DFT results

Within MVS, hexagonal Co6ZrSi4 [P-6m2, #187] is found to have a density of electronic states g(E) within roughly 0.4 eV on either side of the Fermi level of 0.653 states/eV per atom. Within HSE, orthorhombic BaY2NiO5 [Immm, #71] (remark: not the ground state) is found to have an E_f of -3.0 eV atom⁻¹. LaCo4Si [Cmmm] was studied in GGA-PBEsol, where its density of electronic states g(E) within roughly 0.4 eV on either side of the Fermi level equals 1.445 states/eV per atom, its electron spin polarization in an energy window around EF equals -56.10 % and its maximum atom-resolved spin moment equals 0.879 Bohr magnetons. Substitutional molybdenum on the manganese site (MoMn) in tetragonal YMn2Si2 [I4/mmm, #139] (1 of 10 replaced) was studied in PBEsol+DMFT, where its maximum long-time d-shell magnetic moment in the paramagnetic phase equals 1.945 Bohr magnetons and its largest instantaneous d-shell magnetic moment equals 2.597 Bohr magnetons. Within HSE, substitutional tin on the antimony site (SnSb) (site 4 of 6) in monoclinic In5Ga2AsSb6 [Cm, #8] (16.7% Sn-doped) is found to have a computed HOMO-LUMO energy gap ΔEHL of 0.000 eV. Substitutional lead on the aluminum site (PbAl) (site 1 of 2) in tetragonal MnAl3 [I4/mmm, #139] (1 of 27 replaced) was studied in r²SCAN (remark: doubtful: the average over energy may be far from the value at the Fermi level itself, and can even change the other way), where its density of electronic states g(E) within roughly 0.4 eV on either side of the Fermi level equals 0.350 states/eV per atom and its electron spin polarization in an energy window around EF equals 20.78 %. Within r²SCAN-L, tetragonal CaNi4Sb2 (101) [I4/mcm, #140] (thickness t = 13.5 Å) is found to have an electron work function of 3.9 eV. orthorhombic Pd3Te2 (110) [Cmcm, #63] (thickness t = 14.8 Å) was studied in GGA-PBEsol, where its surface formation energy equals 0.9 J m⁻². Within r²SCAN+D3(BJ), a neutral vacant oxygen site (VO) (next to 4 Bi) in tetragonal BaBi4O6Cl2 [I4/mmm, #139] (26-atom host supercell) is found to have a density of electronic states g(E) within roughly 0.4 eV on either side of the Fermi level of 0.132 states/eV per atom. monoclinic SrCa4S5 (010) [C2/m, #12] (thickness t = 8.1 Å) was studied in GGA-PBEsol, where its surface formation energy equals 0.9 J m⁻². Substitutional copper on the gold site (CuAu) in trigonal In2Au2Sn [P-3m1, #164] (1 of 12 replaced) was studied in r²SCAN, where its density of electronic states g(E) within roughly 0.4 eV on either side of the Fermi level equals 0.408 states/eV per atom. Within r²SCAN, a neutral vacant rhodium site (VRh) in tetragonal FeRh2Al3 [P4/mmm, #123] (24-atom host supercell) is found to have a density of electronic states g(E) within roughly 0.4 eV on either side of the Fermi level of 0.457 states/eV per atom. Within optB88-vdW, hexagonal CaMg3 (10-10) [P63/mmc, #194] (thickness t = 11.7 Å) is found to have a computed electronic band gap of 0.0 eV. Substitutional phosphorus on the oxygen site (PO) (site 1 of 4) in orthorhombic La3ScO6 [Cmc21, #36] (1 of 24 replaced) was studied in r²SCAN+D3(BJ)-ATM, where its net magnetic moment of the simulation cell (spin only) equals 1 Bohr magnetons and its maximum atom-resolved spin moment equals 0.443 Bohr magnetons. Within r²SCAN, a neutral vacant magnesium site (VMg) in rhombohedral Mg2Ni3B [R-3m, #166] (24-atom host supercell) is found to have a density of electronic states g(E) within roughly 0.4 eV on either side of the Fermi level of 0.516 states/eV per atom. Within r²SCAN+rVV10, trigonal MgV2O4 [P3m1, #156] is found to have an E_f of -2.8 eV atom⁻¹. Within r²SCAN, substitutional niobium on the hafnium site (NbHf) (site 2 of 2) in tetragonal Hf3ZrO8 [I-42m, #121] (1 of 12 replaced) is found to have a net magnetic moment of the simulation cell (spin only) of 1 Bohr magnetons. A neutral vacant carbon site (VC) (site 1 of 5) in rhombohedral Hf2Zr2MoC5 [R3m, #160] (30-atom host supercell) was studied in r²SCAN+SOC, where its density of electronic states g(E) within roughly 0.4 eV on either side of the Fermi level equals 0.254 states/eV per atom. Within r²SCAN+SOC, monoclinic BaAgAsTe3 (110) [P21/m, #11] (thickness t = 7.8 Å) (remark: doubtful: it includes the strain energy of another functional's geometry) is found to have a surface formation energy of 0.3 J m⁻². Within GGA-PBEsol, a neutral Sc vacancy in LaScNi2Ga2 [P-3m1] (24-atom cell) is found to have a density of electronic states g(E) within roughly 0.4 eV on either side of the Fermi level of 0.779 states/eV per atom. Within r²SCAN, tetragonal BaRhGe3 (100) [I4mm, #107] (thickness t = 9.0 Å) is found to have a surface formation energy of 0.8 J m⁻². Within GGA-PBEsol, substitutional manganese on the scandium site (MnSc) in trigonal ScAl2Si2 [P-3m1, #164] (16.7% Mn-doped) is found to have a lattice parameter a of 4.100 Å, a unit cell dimension c of 6.151 Å, an average distance from the dopant site to its 6 nearest neighbors of 2.686 Å and a relative change in volume per atom of -1.121 %. Substitutional gold on the copper site (AuCu) (next to 2 Al, 6 Cu, 2 Nb and 2 Ta) in tetragonal TaNbCu3Al3 [P4mm, #99] (1 of 12 replaced) was studied in GGA-PBEsol, where its energy of substitution equals -0.2 eV. triclinic CuFeBr2I2 [P1, #1] was studied in r²SCAN+rVV10, where its maximum atom-resolved spin moment equals 3.734 Bohr magnetons.